a-InGaZnO4 (cooling rate 270 K/ps), O atom (bonded to 2 In and 2 Zn; 3.51 Å from the defect) at an O vacancy holding one H (charge -1; as H on metal; the missing O was bonded to 1 In, 1 Ga and 1 Zn; nearest metals Zn at 1.6 Å, In at 2.0 Å, Ga at 2.5 Å, Zn at 3.1 Å and Zn at 3.5 Å) by LAK on r2SCAN geometries (remark: such values missed their lab check; a learned potential made the glass; it may ionize in a larger cell; metals trap two of the electrons, and in HSE06 such forms are almost never as stable as charge +1; includes a lasting rearrangement of the glass) → oxygen-17 quadrupolar coupling C_Q 2.64 MHz